Simulation summary

Crystal  Symmetry  Method  Shear modulus [GPa]  Young's modulus [GPa]
scandium rhodium fluoride ScRh₂F₉  P321, #150  DFT (r2SCAN)  32  79
hexagonal delafossite copper scandium oxide  -  r2SCAN+U+rVV10  46  126
magnesium zinc tungsten telluride Mg₂₃Zn₈WTe₃₂  P4̄2m, #111  r2SCAN+rVV10  15  39
LuAg2  I4/mmm  r2SCAN+rVV10  41  107
GdCu2Zn  P63/mmc  DFT (r2SCAN)  34  89
yttrium cobalt germanide YCo₂Ge₂  I4/mmm, #139  DFT (r2SCAN)  74  185
magnesium mercury selenide Mg₂HgSe₃  P4̄m2, #115  r2SCAN+rVV10  15  42
C₄ClO₄Re  P2₁/c, #14  r2SCAN+rVV10  8  21
zirconium osmium hydride ZrOsH₃  Cmcm, #63  r2SCAN+rVV10  75  196
niobium aluminum carbide Nb₄AlC₂  Cmcm, #63  DFT (r2SCAN)  114  291
cadmium rhodium oxide CdRh₂O₄  Fd3̄m, #227  DFT-PBEsol  42  117
intermetallic Y₃Ni  Pnma, #62  DFT (r2SCAN)  20  52